compound	functional	remark	result
vacancy–substitutional complex V_Se–Co_W in a freestanding 2H-WSe₂ sheet	r2SCAN+rVV10	-	favored charge state with the Fermi energy at the gap centre 0.00 e
W on Te's site in free-standing monolayer 2H-WTe2	HSE06 hybrid DFT	-	favored charge state with the Fermi energy at the gap centre 0.00 e; q_max (stable charge states) 1 e; lowest stable charge state -1 e
adsorbed Se atom on suspended monolayer SnSe with the puckered, black-phosphorus-like structure	r2SCAN+rVV10	-	favored charge state with the Fermi energy at the gap centre 0.00 e
B-for-In substitution in a freestanding monolayer of InSe	HSE06 hybrid DFT	a charge is only barely stable	favored charge state with the Fermi energy at the gap centre 0.00 e; q_max (stable charge states) 1 e; lowest stable charge state 0.00 e
P_Se in free-standing monolayer 1T-ZrSe₂	r2SCAN+rVV10	-	favored charge state with the Fermi energy at the gap centre -1 e
P on Se's site in free-standing monolayer 1T-PtSe2	HSE06 hybrid DFT	-	favored charge state with the Fermi energy at the gap centre 0.00 e; q_max (stable charge states) 1 e; lowest stable charge state -1 e
Zn replacing one Ge atom in isolated 1L puckered GeSe	dielectric-dependent range-separated hybrid r2SCAN	-	favored charge state with the Fermi energy at the gap centre 0.00 e; q_max (stable charge states) 0.00 e; lowest stable charge state -2 e
substitutional W at the S site in a freestanding 2H-WS₂ monolayer under a tensile biaxial strain of 2%	HSE06 hybrid DFT	-	favored charge state with the Fermi energy at the gap centre 0.00 e; q_max (stable charge states) 1 e; lowest stable charge state -1 e
O_Se in free-standing monolayer 1T-SnSe₂	rev-vdW-DF2	-	favored charge state with the Fermi energy at the gap centre 0.00 e
substitutional defect Co_Mo in an unsupported 2H-MoTe₂ sheet one monolayer thick	r2SCAN+rVV10	-	favored charge state with the Fermi energy at the gap centre 0.00 e
substitutional Mo on the Se site of freestanding single-layer Janus MoSSe (2H phase)	rev-vdW-DF2	-	favored charge state with the Fermi energy at the gap centre 0.00 e
an adatom of O on free-standing monolayer MoS2 (2H) under 2% biaxial compression	HSE06 hybrid DFT	-	favored charge state with the Fermi energy at the gap centre 0.00 e; sole stable charge state 0.00 e